{"compound": "one Pd adatom on a bare (010)-oriented NiSi surface (Pnma cell with its shortest axis along b)", "method": "r²SCAN+rVV10", "remark": "the thin slab distorts; the surface is metastable, as it has a lower form", "nearest-neighbour distance to Si at the preferred adsorption site [Å]": 2.34, "height above the topmost atom of the clean surface at the most stable adsorption site [Å]": 0.68, "Bader charge in the most favourable adsorption site [e]": -0.57, "magnitude of the adatom's Hirshfeld magnetic moment (spin only) at the lowest-energy site [μB]": 0.00}